First-principles data

compound & space group & case & functional & surface formation energy [J/m^2] \\
\hline
CaTbFeCoSi4 & P21/m & (100) surface & r²SCAN & 1.19 \\